| Crystal | Symmetry | Theory | K0 [GPa] |
|---|---|---|---|
| tetragonal TaRh | P4/mmm, tetragonal | DFT (PBEsol) | 262 |